DFT results

DFT-PBE gives ordered Ti0.5Zr0.5O2 (space group Pmmn) (constrained to the HfZrO4 lattice) a m_e* of 0.97 m_0.
r2SCAN+rVV10 predicts that InLiSe2 (space group Pna2_1) (-1% (010) biaxial strain) has a m_e* of 0.25 m_0.
vdW-DF-cx gives ZrO2 (space group P42/nmc) a m_e* of 0.76 m_0.
mBJ predicts that GaAl2F9 (space group P4/mmm) has a m_e* of 0.77 m_0.
r2SCAN+rVV10 gives SnGe7Se8 (space group Cm) (+2.4% biaxial strain in the (001) plane, other dimensions held) (remark: doubtful: the k-points may have missed a band edge, or a crossing of bands) a m_e* of 0.67 m_0.
DFT-PBE gives Ga2InScO6 (space group R3) (+2% (0001) biaxial strain) a m_e* of 0.27 m_0.
r2SCAN+D4 predicts that cristobalite-type BPO4 has a m_e* of 0.56 m_0.
DFT-PBEsol gives CdK6Cl8 (space group Fm-3m) a m_e* of 0.60 m_0.
revTPSS gives Li2VNbO6 (space group Fm-3m) (remark: doubtful) a m_e* of 0.37 m_0.
AM05 predicts that ordered Mg0.75Cd0.25O (space group Pm-3m) (-1.5% (111) biaxial strain, out-of-plane dimension fixed) has a m_e* of 0.27 m_0.
DFT (r2SCAN) gives CuLaSTe (space group P2_1/c) (+0.75% (010) biaxial strain) a m_e* of 0.39 m_0.
DFT-PBE gives an atomically thin sheet of SnTiHf2S8 (in-plane uniaxial ε = +1%, ⊥ shortest lattice translation) a m_e* of 0.36 m_0.